Computed values

Formula & Symmetry & Theory & Remark & Result \\
\hline
RbNa2BS3 & Pmmn & r2SCAN+rVV10 & - & electron effective mass along the a axis 0.79 m_0; electron effective mass m_e* along the c direction 3.1 m_0; effective mass of electrons along the crystallographic b axis 5.7 m_0 \\
Tl2TcCl4F2 & C2/m & r2SCAN+rVV10 shifted to the HSE06 gap & - & principal refractive index at 589 nm (axis inclined 45° to c) 2.01; RI at 589 nm (along b) 2.21; refractive index at 589 nm in a direction 34° from the a axis 2.28 \\
FeIn2Te4 & I-4 & r2SCAN+rVV10 & - & effective mass of electrons 1.40 m_0 \\
Sc2WFe5B2 & P4/mbm & r²SCAN & - & maximum local spin magnetic moment μ_spin within a sphere 2.22 μB; energy of the lowest competing magnetic order relative to the lowest altermagnetic order -6.7 meV per magnetic atom \\
AgZnF6 & P-31c & r²SCAN & - & second-order elastic constant C11 60.2 GPa; second-order elastic constant C12 23.6 GPa; second-order elastic constant C13 36.1 GPa; second-order elastic constant C33 94.0 GPa; second-order elastic constant C44 40.1 GPa; second-order elastic constant C15 1.2 GPa \\
Eu(BH4)3 & Fm-3c & HSE & - & computed minimum direct band gap 2.68 eV \\
SrMg2PtZn & I4mm & r²SCAN & - & volume-normalized absorption cross section of a small nanosphere in water (400–700 nm) 28 μm²/μm³; volume-normalized absorption cross section of a small nanosphere in water (700–1350 nm) 4.3 μm²/μm³ \\
HfRh6Si4 & P-6m2 & r²SCAN & - & modulus of rigidity 95.2 GPa; elastic modulus (E) 252 GPa; transverse contraction ratio 0.32; theoretical density 9.79 g/cm³; bulk modulus 238 GPa; universal anisotropy 0.25 \\
Sr2CaMoN4 & Pmn21 & r²SCAN & elastically unstable & second-order elastic constant C44 44.7 GPa; second-order elastic constant C55 41.8 GPa; second-order elastic constant C66 -6.5 GPa \\
Cs2LiAlBi2 & Ibam & r2SCAN+SOC & - & spin splitting ΔE_VB 0.00 meV; spin-splitting parameter α of the valence band 0.00 eV Å; spin splitting Δ_CB 0.00 meV; linear spin-splitting coefficient of the conduction band 0.00 eV Å \\
Ti3Rh2IrGa3 & P-62m & r²SCAN & - & DOS at E_F with SOC 0.25 per eV per atom \\
Hf2O(AsO4)2 & C2/m & r²SCAN & - & second-order elastic constant C46 0.4 GPa \\
rubidium selenide & Pnma & r2SCAN+SOC & - & r2SCAN band gap with spin-orbit coupling 2.34 eV \\
AgMg2AlS4 & I-42m & r²SCAN & - & Pugh ratio (K/G) 3.01; speed of longitudinal sound waves 5.60 km/s; transverse sound velocity 2.69 km/s; average speed of sound 3.02 km/s; Debye characteristic temperature 321 K; amorphous limit of the lattice thermal conductivity 0.78 W/(m K) \\
SrCuGa & P-62m & r²SCAN & - & Re ε_r at 633 nm wavelength -7.0; ε″(633 nm) 17 \\
Ag5Cl5F2 & C2/m & r²SCAN & - & cell volume per atom 20.7 Å^3/atom \\
CaGe4O9 & C2 & r²SCAN & - & bulk modulus K 127 GPa \\
PbZnInCl5 & C2/c & r2SCAN+rVV10 & - & enthalpy of formation -1.28 eV atom⁻¹ \\
BaGeSi3O9 & P-6c2 & r²SCAN & - & number of 5p electrons per barium atom in filled states 5.9; Ba 5p-band center vs. VBM (occupied states) -10.42 eV; number of 4s electrons per germanium atom in filled states 0.6; Ge 4s-band center vs. VBM (occupied states) -8.43 eV; number of 4p electrons per germanium atom in filled states 1.0; Ge 4p-band center vs. VBM (occupied states) -5.25 eV \\
Sc6Cu5 & Immm & r²SCAN & - & mean Sc Bader volume 12.8 Å^3; mean Cu Bader volume 24.4 Å^3 \\
LaAgSe2 & Pm & r2SCAN+rVV10 & - & energy above the ground-state hull 111 meV per atom; cohesive energy E_c 4.62 eV atom⁻¹; theoretical density 6.56 g/cm³ \\
TiVZn4 & P4/mmm & r²SCAN & - & resistivity–mean free path product along the worst axis 34.1 ×10⁻¹⁶ Ω m²; spin polarisation of the current 2 % \\
Cr2NiIr & P4/mmm & r²SCAN & - & magnetization M 0.00 μB/atom \\
CsV4Se8O24Cl & I4 & r2SCAN+U & - & V–O nearest-neighbor distance 1.64 Å; Se–O nearest-neighbor distance 1.67 Å; Se–Cl nearest-neighbor distance 3.01 Å; Cs–Cl nearest-neighbor distance 3.54 Å \\
TmNi2Si2 & I4/mmm & r²SCAN & - & mean Tm Bader volume 14.3 Å^3; mean Ni Bader volume 13.7 Å^3; mean Si Bader volume 15.2 Å^3 \\
Cu2Au3Ge & P4/mmm & r²SCAN & - & germanium electric field gradient (V_zz) 3.57 ×10²¹ V/m²; quadrupole asymmetry parameter for germanium 0.00; magnitude of C_Q(Ge) 16.9 MHz; highest nuclear quadrupole resonance frequency of germanium 2.82 MHz \\
YCu2Te3 & C2/m & r2SCAN+rVV10 & - & computed band gap with SOC 0.00 eV \\
Cu2InGeTe4 & I-42m & r2SCAN+rVV10 & - & average QTAIM charge of Cu 0.21 e; average QTAIM charge of In 0.77 e; average QTAIM charge of Ge 0.41 e; average QTAIM charge of Te -0.40 e \\
Ge2As2Te5 & P-3m1 & r2SCAN+rVV10 & - & energy separation between the two highest valence bands 0.23 eV \\
Pd4SbTe & Cmc21 & r²SCAN & - & cell volume per atom 19.7 Å^3/atom \\
Hf4SnS8 & R-3m & r²SCAN & - & resistivity–mean free path product along the worst axis 881 ×10⁻¹⁶ Ω m² \\
Li2AlF5 & Cmcm & r²SCAN & - & average QTAIM charge of Li 0.92 e; average QTAIM charge of Al 2.64 e; average QTAIM charge of F -0.90 e \\